compound	space group	case	method	E_strain [meV/atom]	uniaxial stress (+ tensile, − compressive) [GPa]
InGa2AlSb4	I-4	+3% uniaxial strain along [110], other dimensions held	DFT-r2SCAN	7.912	2.692